DFT results

Task: estimate the one-shot HSE06 on r2SCAN+rVV10 orbitals and geometries result for a free-standing (100) film of 6 cation layers cut from monoclinic (P21/c) ZrO2 (with 2 NH3 taken up on each face per 28 Å² cell) (remark: this method missed its lab check; sensitive to the arrangement of H; the k-mesh can miss a band edge).
Answer: IE from the bulk valence band edge (two-face mean) 5.23 eV

Task: estimate the one-shot HSE06 on r2SCAN+rVV10 orbitals and geometries result for a free-standing (100) slab of polar orthorhombic (Pca21) Hf$_{0.5}$Zr$_{0.5}$O$_{2}$ with 6 cation layers (spontaneous polarization along c, Hf/Zr/Hf/Zr plane sequence, top and bottom surfaces each with 1 NH$_{3}$ added per 26 Å²) (remark: this method missed its lab check; sensitive to the arrangement of H; the k-mesh can miss a band edge).
Answer: IE from the bulk valence band edge (P⁺ face) 7.33 eV and ionisation potential from the bulk valence band maximum at the negatively polarised face 7.57 eV

Q: What does one-shot HSE06 on r2SCAN+rVV10 orbitals and geometries give for a free-standing (010) slab of monoclinic (P21/c) HfO$_{2}$ with 5 cation layers (clean slab) (remark: this method missed its lab check; it may have no barrier to the lower form; only metastable; the k-mesh can miss a band edge)?
A: The IP (bulk VBM, higher-vacuum-level side) is 9.00 eV and the bulk-referenced ionization potential on the side with the lower vacuum level is 8.93 eV.